First-principles data

Hf4ZrTi3O4 (Cm), +1.6% biaxial strain in the (010) plane; r2SCAN; density of states within about 0.4 eV of the Fermi level 0.322 states/eV per atom; mean in-plane stress, positive in tension 5.785 GPa